Computed values

With r²SCAN+rVV10, we obtain for monoclinic P21/c HfO2 co-doped with Sr (6.25%) and W (6.25%) on the cation sublattice (relaxed lattice parameters and positions (zero stress), one Hf28Sr2W2O64 SQS, no configurational averaging) an effective coordination number around Sr of 6.7, a mean bond length of strontium atoms of 2.365 angstrom, an effective coordination number around Hf of 6.6, a mean bond length of hafnium atoms of 2.125 angstrom, an effective coordination number around W of 6.2 and a mean bond length of tungsten atoms of 1.969 angstrom.